{"compound": "CaAl2Se4", "space_group": "#97", "method": "WC", "theoretical band gap E_g [eV]": 2.64}
{"compound": "ScAlO3 perovskite(100) surface", "system": "5.2 Å film", "method": "r2SCAN+D3(BJ)", "theoretical band gap E_g [eV]": 3.68}
{"compound": "BaSrInGaO5", "space_group": "#8", "method": "HSE", "theoretical band gap E_g [eV]": 3.04}
{"compound": "Sc2ZrCo3(101) surface", "space_group": "#123", "system": "11.8 Å film", "method": "HSE", "theoretical band gap E_g [eV]": 0.00}
{"compound": "InGa2BAs4", "space_group": "Cm", "system": "(010) surface, 9.8 Å film", "method": "HSE03", "theoretical band gap E_g [eV]": 1.07}
{"compound": "Sc5Rh4Sn(110) surface", "space_group": "#123", "system": "6.7 Å film", "method": "HSE", "theoretical band gap E_g [eV]": 0.00}
{"compound": "ZnO(110) surface", "space_group": "#87", "system": "17.4 Å film", "method": "HSE", "theoretical band gap E_g [eV]": 2.93, "experiment": "bulk ZnO (P63mc): band gap = 3.37 eV (300 K)"}
{"compound": "Hf4CoAg(101) surface", "space_group": "#123", "system": "9.1 Å film", "method": "HSE", "theoretical band gap E_g [eV]": 0.00}
{"compound": "Na3CrO4", "system": "(100) film, about 10 Å thick (on the ordered crystal's own axes), with Se for the outermost O", "method": "HSE", "remark": "doubtful", "theoretical band gap E_g [eV]": 1.48}
{"compound": "Rh2NiAl4", "space_group": "R-3m", "system": "(0001) surface, 20.0 Å film", "method": "GGA-PBEsol", "theoretical band gap E_g [eV]": 0.00}
{"compound": "ordered LaGa0.8Al0.2(101) surface", "space_group": "#123", "system": "10.9 Å film", "method": "HSE", "theoretical band gap E_g [eV]": 0.00}
{"compound": "15R-ZnS", "space_group": "R3m", "system": "(11-20) surface, 5.7 Å film", "method": "GGA-PBEsol", "theoretical band gap E_g [eV]": 2.66, "experiment": "bulk ZnS (phase not stated): band gap = 3.7 eV (bulk)"}
{"compound": "GdFe2B2", "space_group": "I4/mmm", "system": "(101) surface, 13.4 Å film", "method": "r²SCAN", "theoretical band gap E_g [eV]": 0.00}
{"compound": "Sr2Ag(101) surface", "space_group": "#140", "system": "15.8 Å film", "method": "v2-sregTM", "theoretical band gap E_g [eV]": 0.00}
{"compound": "ZrTi4Fe5", "space_group": "P4/mmm", "system": "(110) surface, 8.4 Å film", "method": "GGA-PBEsol", "theoretical band gap E_g [eV]": 0.00}
{"compound": "CoNi2Cu(110) surface", "space_group": "#123", "system": "7.0 Å film", "method": "HSE12s", "theoretical band gap E_g [eV]": 0.00}